Simulation summary

compound & space group & functional & remark & formation energy [eV per atom] & measured \\
\hline
Mn2InGe & P4/mmm & DFT-PBEsol & - & 0.1 & - \\
HfVCSi & R3m & SevenNet-l3i5 (machine-learned potential) & - & -0.7 & - \\
CaTlInPbI6 & R3 & DFT (r2SCAN) & - & -1.2 & - \\
Eu2Ni5Zn5 & Pmmm & PBE+U & - & -0.2 & - \\
ZnGeTe2 & P4/mmm & DFT-PBEsol & - & -0.1 & - \\
ordered NiCoSi0.75Ge0.25 & Pm & DFT (r2SCAN) & - & -0.3 & - \\
Sr2CdH6 & I4/mmm & hybrid DFT (HSE06) & doubtful: it includes the strain energy of another functional's geometry & -0.3 & - \\
MgSmPd4In2 & R-3m & MACE-MPA-0 (machine-learned potential) & - & -0.7 & - \\
Sn2C3 & Imma & r2SCAN+D3(BJ)-ATM & - & 1.1 & - \\
Sc4RhCo2Zn & R-3m & DFT-PBEsol & - & -0.5 & - \\
K2Ag2CuPdS4 & Cm & MACE-MPA-0 (machine-learned potential) & - & -0.4 & - \\
Zr2Ru3PdSi2Ge & Amm2 & SCAN & doubtful: it includes the strain energy of another functional's geometry & -0.7 & - \\
CaIn2Se4 & P-42m & DFT-PBEsol & - & -0.8 & - \\
Mg3S2Se & Cm & DFT-PBEsol & - & -1.3 & - \\
TiMnCo4 & F-43m & DFT (LDA) & - & -0.1 & - \\
ordered Mg1.5Zn0.5Hf2Co3 & Pm & hybrid DFT (HSE06) & - & 0.2 & - \\
Sc5Co4In & P4/mmm & hybrid DFT (HSE06) & doubtful & -0.5 & - \\
RbKSc2P2O & I4mm & RPA@r2SCAN & - & -1.7 & - \\
Nb2N & P42/mnm & DFT-PBEsol & - & -1.0 & Nb2N (hexagonal, P63/mmc): formation enthalpy = -61.1 kcal/mol \\
YScTl2Se4 & P2/m & DFT-PBEsol & - & -1.3 & - \\
Pt3PdGe4 & Pm & r2SCAN+rVV10 & - & -0.5 & - \\
Rh3Ni5 & Cmmm & DFT-PBEsol & - & 0.1 & - \\
Zr3PtNiAgAl3 & P-62c & DFT (r2SCAN) & - & -0.7 & - \\
ZnMnO3 & Cmcm & DFT-PBEsol & - & -1.4 & - \\
Ni4PtAl3 & P4/mmm & DFT-PBEsol & - & -0.6 & - \\
ZnCN2 & I-42d & PET-OMAD-S (machine-learned potential) & - & -0.1 & - \\
Nb2Cu3 & P4/nmm & PET-OMat-S (machine-learned potential) & - & 0.1 & - \\
PdPtS4 & Pca21 & DFT (r2SCAN) & - & -0.2 & - \\
TaV2C2 & Immm & PET-MAD-S 1.6 (machine-learned potential) & - & -0.7 & - \\
Cu9Zn2Ge & P4/mmm & DFT-PBEsol & - & -0.1 & - \\
Sr2ScNbO6 & P4/mcc & SevenNet-l3i5 (machine-learned potential) & - & -3.1 & - \\
Ti3GaN2 & P63/mmc & hybrid DFT (HSE06) & - & -1.5 & - \\